Calculated properties

With HSE06 on r²SCAN geometries, we obtain for an O atom (bonded to 2 Ga and 2 Zn; 2.88 Å from the defect) at interstitial H (charge -1; as a hydroxyl; nearest metals Ga at 2.2 Å, Ga at 2.2 Å, Zn at 2.4 Å, Ga at 2.9 Å and Ga at 3.1 Å) in amorphous oxide of Ga and Zn in the atomic ratio 2:1 (remark: such values missed their lab check; a learned potential made the glass; metals trap two of the electrons) a quadrupole coupling C_Q of ¹⁷O of 2.54 MHz. Calculations on an O atom (bonded to 2 In and 1 Ga; to 3 In and 1 Ga without the defect; 2.90 Å from the defect) at an O vacancy holding two H (charge +2; as one H on metal and a hydroxyl; the missing O was bonded to 3 In; nearest metals In at 2.1 Å, In at 2.1 Å, In at 2.2 Å, In at 3.0 Å and In at 3.5 Å) in amorphous phase of In-Ga-Zn-O with 4:1:1 cation stoichiometry with LAK on r²SCAN geometries (remark: such values missed their lab check; a learned potential made the glass; the structure isn't a minimum in HSE06) yield a quadrupole coupling C_Q of ¹⁷O of 3.27 MHz. With HISS, we obtain for a boron interstitial in α-quartz O₂Si (P3₂21, trigonal) (net magnetization 0 μB (q = +3), 1 μB (q = +2)) (remark: one charge is never the lowest (negative U); an unsure charge correction; such values missed their lab check) a relaxation energy (charge +3, from the geometry of charge +2) of 3.80 eV. Calculations on yttrium substituting for hafnium in ferroelectric orthorhombic HfO₂ (charge +1, spin 1, about C1 symmetry, nucleus: Hf with 7 O at 2.02 to 2.18 Å, 2.18 Å from the atom with the most spin) with DD-PBE0 on HSE06 geometries (remark: a lower, rearranged state exists; the defect's images may have set the spin's place; the electron may be partly the host's own; the isotropic part lacks core polarization) yield an isotropic ¹⁷⁷Hf hyperfine coupling a of -14.1 MHz and an axial ¹⁷⁷Hf hyperfine coupling b (A∥ = a + 2b) of -0.35 MHz. With LAK on r²SCAN geometries, we obtain for a Zn atom (bonded to 4 O; 4.00 Å from the defect) at interstitial H (charge -1; as H on metal; nearest metals Zn at 1.6 Å, In at 2.2 Å, Zn at 2.4 Å, Zn at 3.1 Å and In at 3.3 Å) in amorphous oxide of In and Zn in the atomic ratio 1:2 (remark: such values missed their lab check; a learned potential made the glass; usually not the lowest form at this charge) a quadrupole coupling C_Q of ⁶⁷Zn of -14.7 MHz. With DFT (r2SCAN), we obtain for an O atom (bonded to 2 Si at 1.62 Å and 1 La at 2.91 Å; bonded to the added La; 3.8 Å into the amorphous SiO2 from the electrode's outer plane) at La on Mo's site (1.6 Å into the amorphous SiO2 from the electrode's outer plane) in a stack of sandwich of non-crystalline SiO₂ between molybdenum (110) slabs enriched in oxygen by 1.8 atoms per nm² (remark: one small model of the interface; the stack has a lower, rebuilt form; includes a wider rearrangement of the stack; atoms move off their sites) a Bader charge of O (ground state) of -1.69 e and a gain of electrons on the atom with a core hole (in the bands within about 1 eV of the Fermi level) of 0.00. Calculations on an ordered monolayer of the aminosilane C15H33NSi (O-H* + R-SiMe2(NMe2) → O-SiMe2R* + HNMe2, R = undec-10-enyl) on 4H-SiC(0001), with one OH on each top Si atom with r²SCAN+rVV10 on rev-vdW-DF2 geometries (remark: this kind of calculation missed its lab check; on the hexagonally stacked one of this polytype's two terraces; at one density or more, the reference surface relaxed to a lower form) yield a packing density with the lowest energy per molecule (out of 2.04, 2.44 and 3.05) of 2.04 molecules/nm². Calculations on osmium substituting for tantalum in tantalum carbide (Ta₂C) (P3̄m1, trigonal) with DFT (r2SCAN) yield a Bader charge of Os of -0.56 e, a magnetic moment of Os of 0 μB, a relaxation volume of -3.7 Å³ and a shortest Os-C distance of 2.17 Å. With BEEF-vdW on rescaled rev-vdW-DF2 geometries, we obtain for Nb in place of one Si atom 0.4 Å below the Si-terminated NbSi2(10-12) surface (remark: the same calculation in rev-vdW-DF2 missed its lab check on pure metals) a substitution energy (Nb taken from solid Nb, Si returned to solid Si) of 1.54 eV and a segregation energy (from the like site 4.1 Å deep, negative if this site is favored) of -0.32 eV. Calculations on the hafnium–silicon complex (Hf(Si)–Si(N)) in beta-N₄Si₃ (P6₃/m, hexagonal) (charge 0, spin 1/2, on the N site with 3 Si at a mean 1.74 Å, about C1 symmetry, nucleus: Si with 4 N at 1.71 to 1.76 Å, 3.49 Å from the atom with the most spin) with hybrid DFT (HSE06) (remark: the isotropic part lacks core polarization) yield an isotropic ²⁹Si hyperfine coupling a of -10.3 MHz and an axial ²⁹Si hyperfine coupling b (A∥ = a + 2b) of -0.30 MHz. Calculations on a 3-atom Co cluster supported on TiN(111), where a full O layer sits in the lattice sites of the next N layer and one O in three bears H (lowest-energy 3D or upright configuration) with r²SCAN+rVV10 (remark: an idealized termination) yield a shortest Co-Co distance within the cluster of 2.23 Å, a shortest distance to a surface O atom of 1.98 Å, a net Bader charge on the cluster of 0.88 e, a net Hirshfeld spin moment on the cluster of 6.0 μB and an adhesion energy against the free cluster frozen in this shape (positive if bound) of 2.98 eV. With DD-PBE0 on HSE06 geometries, we obtain for the beryllium–fluorine complex (Be(Ga)–Fᵢ) in wurtzite GaN (charge -1, spin 1/2, about Cs symmetry, nucleus: Ga with 4 N at 1.92 to 1.96 Å, 1.92 Å from the atom with the most spin, mean of 2 alike) a quadrupole coupling eQVzz/h of ⁶⁹Ga of 20.1 MHz and a net spin on the atom (in its Voronoi cell) of -0.004 electrons. Calculations on indium substituting for zirconium in monoclinic O₂Zr (charge 0, spin 1/2, about C1 symmetry, nucleus: O with 3 Zr at 2.18 to 2.30 Å and 1 In at 2.20 Å, 2.63 Å from the atom with the most spin) with hybrid DFT (HSE06) (remark: a lower, rearranged state exists) yield a principal ¹⁷O hyperfine value (smallest in size) of 2.40 MHz, a principal ¹⁷O hyperfine value (middle in size) of 2.78 MHz, a principal ¹⁷O hyperfine value (largest in size) of -9.57 MHz and a core-polarization part of the isotropic ¹⁷O hyperfine coupling of 3.28 MHz. Calculations on an O atom (bonded to 2 In and 1 Zn; 3.49 Å from the defect) at an O vacancy with one H 3.4 Å away (charge -1; as H on metal; the missing O was bonded to 2 Ga and 2 Zn; the metals nearest to the vacant site are Zn at 1.3 Å, Zn at 1.6 Å, Ga at 2.3 Å, In at 2.8 Å and Ga at 3.2 Å) in amorphous InGaZnO₄ quenched at 3 K/ps with HSE06 on r²SCAN geometries (remark: such values missed their lab check; a learned potential made the glass; it may ionize in a larger cell; metals trap two of the electrons, and in HSE06 such forms are almost never as stable as charge +1) yield a quadrupole coupling C_Q of ¹⁷O of 6.60 MHz. With HSE06 on r²SCAN geometries, we obtain for an added W atom in a-SiN:H (H content 20 at.%) (EF halfway between the valence and conduction band edges) (remark: not checked against measurements; the glass is a bond-switching model; no lower charge was tried) a most stable charge state of 0.00 e. With RPBE on rescaled r²SCAN geometries, we obtain for a free-standing (010) nanofilm (thickness 1.38 nm) of palladium silicide (PdSi) (Pnma, orthorhombic) (8-layer slab at 300 K, current in the [001] direction) (remark: not checked against measurements) a ballistic conductance per width (Fermi level shifted by -0.2 eV) of 4.90 G₀/nm, a ballistic conductance per width (Fermi level shifted by -0.1 eV) of 5.32 G₀/nm, a ballistic conductance per width (Fermi level shifted by +0.1 eV) of 6.12 G₀/nm and a ballistic conductance per width (Fermi level shifted by +0.2 eV) of 6.88 G₀/nm.